Computed values

CHCHCCHO/Ru(10-15) adsorption system by rev-vdW-DF2 -> shortest bond from adsorbate C to surface Ru 2.07 Å, shortest bond from adsorbate O to surface Ru 2.08 Å, C-H bond length within the adsorbate 1.10 Å, longest C-C bond length within the adsorbate 1.45 Å, C-O bond length within the adsorbate 1.35 Å